orthorhombic BaMgS2O7 (space group Ama2, no. 40) / SevenNet-0+D3(BJ) (machine-learned potential) / E_f: -1.90 eV/atom
tetragonal MoAs (space group I41md, no. 109) / GGA-PBE (remark: doubtful: it includes the strain energy of another functional's geometry) / E_f: -0.17 eV/atom
hexagonal TaWNi6 (space group P-6m2, no. 187) / WC (remark: doubtful: it includes the strain energy of another functional's geometry) / E_f: -0.22 eV/atom
orthorhombic Y3TaO7 (space group Cmcm, no. 63) / r²SCAN (remark: doubtful: it includes the strain energy of another functional's geometry) / E_f: -3.76 eV/atom
rhombohedral CrMn4Co10Ge5 (space group R-3m, no. 166) / GGA-PBE / E_f: -0.22 eV/atom
orthorhombic Na9Pb4 (space group Cmcm, no. 63) / optB88-vdW (remark: doubtful: it includes the strain energy of another functional's geometry) / E_f: -0.20 eV/atom [experiment: Na9Pb4 (P63/mmc): formation enthalpy -272 kJ/mol (298 K)]
tetragonal NbTaGe2 (space group P4/mmm, no. 123) / SCAN (remark: doubtful: it includes the strain energy of another functional's geometry) / E_f: -0.03 eV/atom
rhombohedral InAlO3 (space group R3c, no. 161) / r²SCAN / E_f: -2.52 eV/atom